[r2SCAN shifted to the HSE06 gap] La₆CrO₁₂ [R-3, rhombohedral]: calculated E_onset − E_g = 0.05 eV, photon energy at which the direct absorption coefficient reaches 10 μm⁻¹ = 2.22 eV, direct absorption coefficient at 589 nm = 0.92 per μm, ideal PCE at 0.5 μm absorber thickness (direct transitions only) = 20.2 %